formula & symmetry & method & result \\
\hline
FeCSe3 & R-3c & DFT-PBEsol & computed energy gap 0.00 eV \\
VSiO₄ & I4₁md, tetragonal & MACE-MPA-0 (machine-learned potential) & elastic modulus C44 139.5 GPa; Poisson's ratio from the Hill-averaged bulk and shear moduli 0.278; isotropic aggregate VP 9.840 km/s; transverse wave speed cT in a polycrystalline solid 5.453 km/s; θD^el 865.2 K \\
TiGeO₄ & Cmmm, orthorhombic & rigid-ion Morse (force field) & volume 9.9 Å3/atom \\
Hf₃V₃Al₆C₁₀ & P3̄m1, trigonal & PET-OMat-S (machine-learned potential) & volume 11.1 Å3/atom \\